| Formula | Space group | Case | Method | Result |
|---|---|---|---|---|
| tetragonal Fe₃H | P4/nmm, tetragonal | double counting: fixed, kelvin: 600 | PBEsol+DMFT at 600 K with a fixed double counting, paramagnetic | DMFT-calculated electronic gap of the paramagnet 0.0 eV; largest PM-state long-lived site magnetic moment along one axis calculated with DMFT 1.90 μB; maximum instantaneous local moment along a single axis (DMFT) 2.40 μB |
| orthorhombic MnPd₄H | C222, orthorhombic | - | r²SCAN+DMFT at 600 K with a fixed double counting, paramagnetic | DMFT-calculated electronic gap of the paramagnet 0.0 eV; maximum instantaneous local moment along a single axis (DMFT) 4.22 μB; largest PM-state long-lived site magnetic moment along one axis calculated with DMFT 4.15 μB |